Simulation summary

Q: What does PBEsol give for Zn6SeS2Te3 (P31m) (+1.6% (0001) biaxial strain)?
A: The frequency of the lowest Γ-point optical mode (negative values denote imaginary frequencies) is 47.33 cm^-1.